DFT results

[rev-vdW-DF2] Ru(PF3)5 on N-precovered Ru(0001) (3.8 N/nm²), 1.59 nm² surface supercell: longest Ru-P bond length within the adsorbate = 2.26 Å, longest F-P bond length within the adsorbate = 1.61 Å